Simulation summary

crystal & space group & theory & result \\
\hline
C11H7ClO3 & P-1 & r²SCAN+rVV10 & E_form -0.26 eV per atom \\
triclinic Ca2 Cl2 Ni1 O10 Te4 & P-1, triclinic & r²SCAN+U & C44 15.7 GPa; C55 33.3 GPa; C66 33.1 GPa; C14 0.9 GPa; C15 14.8 GPa; C16 8.0 GPa \\